{"formula": "CH3 on Rh(111) in the presence of preadsorbed EtCp (1.9 ligands/nm²)", "case": "lateral cell area: 1.57 nm²", "xc": "rev-vdW-DF2", "d_min(C–Rh), adsorbate C to surface Rh [angstrom]": 2.09, "intramolecular C–H bond length of the adsorbed species [angstrom]": 1.10}